Calculated properties

- NbVO5 (space group Pmn21): r2SCAN calculated minimum direct energy gap 2.37 eV
- SmGa (space group Cmcm): r2SCAN density 7.20 g cm⁻³, energy relative to competing phases -30 meV per atom, density of states at the Fermi level 0.68 per eV per atom
- Co2MgY2 (space group P4/mbm): r2SCAN density 5.07 g cm⁻³, cohesive energy E_c 3.93 eV/atom, density of states at the Fermi level 0.651 per eV per atom
- CaMg4O5 (space group R-3m): r2SCAN modulus of rigidity 113 GPa, E-modulus 271 GPa